Computed values

Calculations on the gas-phase ion-pair formation e⁻ + GaBr3(OMe2) → GaBr3⁻ + Me2O⁺ + e⁻ with ωB97M-V//ωB97X-D3(BJ) (remark: not checked against measurements) yield a thermodynamic energy threshold E_thr at 0 K of 8.68 eV.